Computed values

Crystal & Symmetry & Theory & Remark & Formation energy referenced to the Fm-3m phases of MgO and ZnO [meV atom⁻¹] \\
\hline
MgZnO2 & P4/mmm & PBE+D3(BJ) & doubtful: it includes the strain energy of another functional's geometry & -4.479 \\